Simulation summary

## low-density amorphous structure of InGaZnO₄ at 5.24 grams per cubic centimetre, 96 O atoms, defect-free, quenched sample 6
r²SCAN results
remark: such values missed their lab check; a learned potential made the glass
mean absolute ¹⁷O quadrupolar coupling constant C_Q over all sites: 3.96 MHz
average magnitude of C_Q(¹⁷O) for the 61 O atoms bonded to 3 metals: 4.72 MHz
average magnitude of C_Q(¹⁷O) for the 35 O atoms bonded to 4 metals: 2.65 MHz